First-principles data

Si DB backed by three N atoms near the interface of Si3N4 with the polar faces of Al0.25Ga0.75N, 5.1 Å into the amorphous Si3N4 from interface 2, the N face, (000-1), of Al0.25Ga0.75N against Si3N4, total charge 0, reaction: Si• + HF → Si-F + H by HSE06 (remark: one path at one site in one model; a higher saddle may be missing; more than one step, with one saddle converged; not checked against measurements) => reverse barrier 0.63 eV